Computed values

an O vacancy with added NH near the interface of SiO2 on the polar faces of 4H-SiC, 0.7 Å into the amorphous SiO2 from interface 2, the C face, (000-1), of 4H-SiC against SiO2 by HSE (remark: one site in one model; the passivant doesn't stay bonded at the defect) → total spin moment in charge state +2 0.00 μ_B